Within r2SCAN, the In₂F₃ (010) surface (C2/m) (6.5 Å slab) is found to have an electron affinity of 3.9 eV.